{"compound": "HfCrSi2C4", "space_group": "P3m1, no. 156", "method": "PBEsol", "remark": "without LO-TO splitting", "highest phonon wavenumber at q = 0 (without LO–TO splitting) [cm⁻¹]": 857}
{"compound": "Cs4TlCl5", "space_group": "I4, no. 79", "system": "-1.2% [100] uniaxial strain", "method": "r2SCAN", "V/N [Å^3/atom]": 40.8}
{"compound": "Rb2AuCl", "space_group": "P4/mmm", "method": "PBEsol", "heat of formation [eV per atom]": -1.02}
{"compound": "Pd3Cu2AuIn6", "space_group": "R-3, no. 148", "method": "HSE06", "V/N [Å^3/atom]": 20.5}
{"compound": "Zr4RhCu", "space_group": "Cmmm, no. 65", "method": "r2SCAN+SOC", "calculated E_g [eV]": 0.00}
{"compound": "La2LuAlO6", "space_group": "P21/c", "method": "TASK", "hole conductivity effective mass (directional harmonic mean) [m_0]": 1.464}
{"compound": "V2W", "space_group": "I4/mmm, no. 139", "method": "TM", "V/N [Å^3/atom]": 14.1}
{"compound": "Sn3GeO6", "space_group": "R3", "method": "LDA", "alloy formation enthalpy from the R-3 parent compounds Sn2O3 and Ge2O3 [meV per atom]": 54.74}
{"compound": "Ag2GaBS4", "space_group": "I-4, no. 82", "method": "PBEsol", "conduction-band effective mass [m_0]": 0.19}
{"compound": "TeS2", "space_group": "R-3m, no. 166", "system": "-2% biaxial strain parallel to (0001)", "method": "HSE06+D3", "remark": "without LO-TO splitting", "highest phonon wavenumber at q = 0 (without LO–TO splitting) [cm⁻¹]": 327}
{"compound": "CsGaTe2", "space_group": "C2/c, no. 15", "method": "PBEsol", "total (electronic + ionic) dielectric constant": 10.7}
{"compound": "wurtzite BeTe", "method": "DD-r2SCANH", "calculated minimum direct band gap [eV]": 3.862, "experiment": "BeTe (F-43m): smallest direct gap = 4.1 eV (298 K)"}
{"compound": "YRhAuAg", "space_group": "Pmmm, no. 47", "method": "HSE06", "lowest optical phonon frequency at Γ (imaginary shown as negative) [cm⁻¹]": 98.65}
{"compound": "Hg4TeSe3", "space_group": "Pm", "method": "r2SCAN+D3(BJ)", "heat of formation [eV per atom]": -0.19}
{"compound": "GaAsO4", "space_group": "I-4, no. 82", "method": "SevenNet-0 (machine-learned potential)", "G_VRH [GPa]": 14.65, "E_VRH [GPa]": 35.92, "elastic tensor component C11 [GPa]": 44.24, "elastic tensor component C12 [GPa]": -3.83, "elastic tensor component C13 [GPa]": 21.23, "elastic tensor component C33 [GPa]": 46.01}
{"compound": "Ca2PdPtGe6", "space_group": "Amm2, no. 38", "method": "PBEsol+U", "D(E) averaged from about 0.4 eV below to about 0.4 eV above E_F [states/eV per atom]": 0.322}
{"compound": "FePtNi2", "space_group": "F222, no. 22", "method": "HISS", "magnetic moment [μB per atom]": 1.42}
{"compound": "Ba2GeSe4", "space_group": "Ama2", "system": "-2.4% biaxial strain in the (001) plane, other dimensions held", "method": "PBEsol", "lowest optical phonon frequency at Γ (imaginary shown as negative) [cm⁻¹]": 28.36, "mean electronic dielectric constant ε_∞": 6.597, "polarization-averaged long-wavelength refractive index": 2.568}
{"compound": "Ca2Cd2ZnTe5", "space_group": "R3m, no. 160", "method": "PBEsol", "calculated minimum direct band gap [eV]": 0.938}
{"compound": "C15 NbCr2", "space_group": "Fd-3m", "method": "HISS", "lowest optical phonon frequency at Γ (imaginary shown as negative) [cm⁻¹]": 198.2}
{"compound": "CdAgCl3", "space_group": "P-31m", "system": "on the lattice of MgAgCl3", "method": "evGW0@r2SCAN", "calculated E_g [eV]": 4.59}
{"compound": "TiNbP2", "space_group": "R3m, no. 160", "system": "in the unit cell of ScNbP2", "method": "PBEsol", "D(E) averaged from about 0.2 eV below to about 0.2 eV above E_F [states/eV per atom]": 0.747, "⟨v_F⟩ [10⁵ m/s]": 3.112, "Drude plasma energy ħω_p averaged over directions [eV]": 3.568, "intraband plasma energy for polarisation parallel to the basal plane [eV]": 3.372, "ω_p ∥ c [eV]": 3.931, "direction-averaged ρλ [10⁻¹⁶ Ω m²]": 13.06}
{"compound": "Ta4NbW", "space_group": "C2/m, no. 12", "system": "+0.8% biaxial strain parallel to (010)", "method": "PET-OMAD-S (machine-learned potential)", "remark": "without LO-TO splitting", "highest phonon wavenumber at q = 0 (without LO–TO splitting) [cm⁻¹]": 198}
{"compound": "Ag2Ga2SeTe3", "space_group": "C2", "method": "LAK", "hole conductivity effective mass (directional harmonic mean) [m_0]": 0.229}